Calculated properties

monoclinic La3OSi2 (C2/c), (010) slab / r²SCAN / surface energy γ: 0.73 J/m^2
cubic Zn5Zr (F-43m), (110) slab / r²SCAN (remark: perhaps lowered by a distortion) / surface energy γ: 0.74 J/m^2
triclinic Ge51Pb (P1), (001) slab / r²SCAN (remark: may be polar) / surface energy γ: 1.00 J/m^2
rhombohedral C2TiV2 (R-3m), (01-18) slab / r²SCAN / surface energy γ: 2.48 J/m^2
orthorhombic FOY (Pnma), (011) slab / r²SCAN / surface energy γ: 1.05 J/m^2
TiBe3 (R-3m), (02-21) surface / r²SCAN+rVV10 / surface energy γ: 2.80 J/m^2
hexagonal AlB4HfTa2 (P6_3/mmc), (10-16) slab / r²SCAN / surface energy γ: 2.68 J/m^2
TlAgS (Pnma), (100) surface / r²SCAN / surface energy γ: 0.22 J/m^2
triclinic MgMo6Se8 (P-1), (001) slab / r²SCAN / surface energy γ: 0.31 J/m^2
MnFe3N4 (Pmc21), (120) surface / r²SCAN / surface energy γ: 1.38 J/m^2
TlInSeS (R3m), (0001) surface / r²SCAN+rVV10 / surface energy γ: 0.34 J/m^2
tetragonal ordered Mg0.75Cd0.25Te (P-4m2), (001) slab / r²SCAN (remark: may be polar) / surface energy γ: 1.25 J/m^2
trigonal Mg2Ni2O9Ta2 (P-3c1), (10-12) slab / r²SCAN+U / surface energy γ: 1.24 J/m^2
monoclinic GaGe5Ta3 (C2), (13-1) slab / r²SCAN / surface energy γ: 1.67 J/m^2
orthorhombic O5Sr2Zn3 (Immm), (011) slab / r²SCAN / surface energy γ: 0.97 J/m^2
tetragonal AlGa2Zr (P4/mmm), (221) slab / r²SCAN / surface energy γ: 1.05 J/m^2